DFT results

crystal & case & method & remark & distance from Mo to its nearest atom [Å] \\
\hline
additional molybdenum atom in the amorphous Y$_2$Si$_2$O$_7$ matrix & charge +5, mean over cells' lowest sites & DFT-r2SCAN & this method missed its lab check; a learned potential made the glass & 1.81 \\